Computed values

Formula, Space group, Theory, Remark, Maximum zone-center phonon frequency (no LO-TO splitting) [1/cm]
Cu2CdSiS2Se2, Fmm2, hybrid DFT (HSE06), without LO-TO splitting, 480